r2SCAN+U predicts that BaCo(TeO₃)₂ in #4 has an atomic volume of 17 Å³ per atom.

r2SCAN gives NaGa₂H₇ in #5 an atomic volume of 17 Å³ per atom.

HSEsol gives CsBaBr₃ in #148 an atomic volume of 48 Å³ per atom.

r2SCAN+rVV10 predicts that ScPtP in F-43m has an atomic volume of 18 Å³ per atom.